[hybrid DFT (HSE06)] MgO in Fm-3m, Li on Mg's site next to Ti on Mg's site, charge 0, spin 1/2, about Cs symmetry, nucleus: O with 1 Ti at 2.07 Å and 5 Mg at 2.12 to 2.20 Å, 2.07 Å from the atom with the most spin: isotropic ¹⁷O hyperfine coupling a = 1.66 MHz, axial ¹⁷O hyperfine coupling b (A∥ = a + 2b) = -0.27 MHz, quadrupole coupling eQVzz/h of ¹⁷O = -0.42 MHz, field-gradient asymmetry η = 0.52, net spin on the atom (in its Voronoi cell) = -0.004 electrons, net p spin on the atom (in its PAW sphere) = -0.007 electrons
[LAK on r2SCAN geometries] amorphous In-Ga-Zn oxide (In:Ga:Zn = 1:4:1), O atom (bonded to 3 Ga; 3.74 Å from the defect) at interstitial H (charge +1; as a hydroxyl; nearest metals Ga at 2.4 Å, Ga at 2.4 Å, Ga at 2.8 Å, Zn at 3.0 Å and Ga at 3.1 Å) (remark: such values missed their lab check; a learned potential made the glass): quadrupole coupling C_Q of ¹⁷O = 4.97 MHz